{"formula": "C6* (ring) → C6* (chain) on Mo(110)", "case": "chain-C6: a chain of bare carbon atoms, ring-C6: a ring of bare carbon atoms", "xc": "optB88-vdW//rev-vdW-DF2", "remark": "not checked against measurements", "reaction energy relative to isolated adsorbed species, without coadsorbate interactions [eV]": -1.20}
{"formula": "CH₃C(C)CH₃* → CH₃C(C)CH₂* + H* on Ru(10-11)", "xc": "optB88-vdW//rev-vdW-DF2", "remark": "not checked against measurements", "reaction energy relative to isolated adsorbed species, without coadsorbate interactions [eV]": -0.34}